{"compound": "clean Ru(0001) surface", "system": "MoO2Cl2 adsorbed on a full inhibitor layer of aniline (bound by aniline → C6H6N* + ½ H2; 1.9 per nm²), 1.57 nm² cell", "method": "transition-state theory on rev-vdW-DF2//r²SCAN+rVV10", "remark": "not checked against measurements; with estimated vibrations", "Arrhenius activation energy of molecular desorption at 400 °C [eV]": 2.60, "log10[k_des,mol (s⁻¹)] at 250 °C": -7.6, "log10[k_des,mol (s⁻¹)] at 400 °C": -2.0, "log10[k_des,mol (s⁻¹)] at 550 °C": 1.5}
{"compound": "H/O/TiN(111) with a full O layer on the next-layer N sites and an H:O ratio of 1:3, H sitting on O", "system": "Mo(CO)6 adsorbed, 0.93 nm² cell", "method": "transition-state theory on optB88-vdW//r²SCAN+rVV10", "remark": "not checked against measurements", "Arrhenius activation energy of molecular desorption at 250 °C [eV]": 0.49, "log10[k_des,mol (s⁻¹)] at 150 °C": 11.0, "log10[k_des,mol (s⁻¹)] at 250 °C": 12.2, "log10[k_des,mol (s⁻¹)] at 350 °C": 12.9}
{"compound": "a-SiO₂ with an OH site density of 4.1 sites/nm²", "system": "HfI4 adsorbed on a full inhibitor layer of butylphosphonic acid (bound by BuPO3H2 + OH* → PC4H10O3* + H2O; 3.4 per nm²), less one molecule per cell,, 1.45 nm² cell", "method": "transition-state theory on rev-vdW-DF2//r²SCAN+rVV10", "remark": "not checked against measurements; one patch of a glass that a learned potential made; the slab has a lower form; with estimated vibrations", "Arrhenius activation energy of molecular desorption at 250 °C [eV]": 1.85, "log10[k_des,mol (s⁻¹)] at 150 °C": -4.1, "log10[k_des,mol (s⁻¹)] at 250 °C": 0.1, "log10[k_des,mol (s⁻¹)] at 350 °C": 3.0}
{"compound": "NH₂/NH-terminated amorphous Si₃N₄ (4.3 NH₂/nm², 4.3 NH/nm²)", "system": "trimethylaluminium adsorbed, 1.16 nm² cell", "method": "transition-state theory on rev-vdW-DF2//r²SCAN+rVV10", "remark": "not checked against measurements; one patch of a glass that a learned potential made; the slab has a lower form", "Arrhenius activation energy of molecular desorption at 250 °C [eV]": 1.35, "log10[k_des,mol (s⁻¹)] at 150 °C": 2.9, "log10[k_des,mol (s⁻¹)] at 250 °C": 6.0, "log10[k_des,mol (s⁻¹)] at 350 °C": 8.0, "log10[k_des,mol (s⁻¹)] at 450 °C": 9.5}
{"compound": "a-HfO₂ with an OH site density of 6.7 sites/nm²", "system": "HfCl4 adsorbed on a full inhibitor layer of butanethiol (bound by BuSH + OH* → C4H9S* + H2O; 3.3 per nm²), less one molecule per cell,, 1.19 nm² cell", "method": "transition-state theory on r²SCAN+rVV10", "remark": "not checked against measurements; one patch of a glass that a learned potential made; with estimated vibrations", "Arrhenius activation energy of molecular desorption at 250 °C [eV]": 1.70, "log10 of the prefactor of molecular desorption in s⁻¹ at 250 °C": 17.1, "log10[k_des,mol (s⁻¹)] at 150 °C": -3.2, "log10[k_des,mol (s⁻¹)] at 250 °C": 0.7, "log10[k_des,mol (s⁻¹)] at 350 °C": 3.3}
{"compound": "bare W(110)", "system": "WCl5 adsorbed, 1.13 nm² cell", "method": "transition-state theory on optB88-vdW//r²SCAN+rVV10", "remark": "not checked against measurements; a lower, reacted state exists", "Arrhenius activation energy of molecular desorption at 250 °C [eV]": 5.38, "log10[k_des,mol (s⁻¹)] at 150 °C": -45.8, "log10[k_des,mol (s⁻¹)] at 250 °C": -33.5, "log10[k_des,mol (s⁻¹)] at 350 °C": -25.2, "log10[k_des,mol (s⁻¹)] at 450 °C": -19.2}
{"compound": "clean Cu(111) surface", "system": "SiH2I2 adsorbed, 0.88 nm² cell", "method": "transition-state theory on rev-vdW-DF2//r²SCAN+rVV10", "remark": "this method missed its lab check on desorption; the adsorbed molecule has a nearly broken bond", "Arrhenius activation energy of molecular desorption at 250 °C [eV]": 1.93, "log10[k_des,mol (s⁻¹)] at 150 °C": -6.5, "log10[k_des,mol (s⁻¹)] at 250 °C": -2.1, "log10[k_des,mol (s⁻¹)] at 350 °C": 0.9, "log10[k_des,mol (s⁻¹)] at 450 °C": 3.0}
{"compound": "(0001) surface of wurtzite CoO bearing 5.7 bridging OH groups per square nanometre, representing cobalt native oxide", "system": "bis(cyclopentadienyl)ruthenium adsorbed, 1.40 nm² cell", "method": "transition-state theory on rev-vdW-DF2//r²SCAN+rVV10", "remark": "not checked against measurements; this method nearly closes the oxide's gap", "Arrhenius activation energy of molecular desorption at 250 °C [eV]": 0.46, "log10[k_des,mol (s⁻¹)] at 150 °C": 10.8, "log10[k_des,mol (s⁻¹)] at 250 °C": 11.9, "log10[k_des,mol (s⁻¹)] at 350 °C": 12.6, "log10[k_des,mol (s⁻¹)] at 450 °C": 13.0}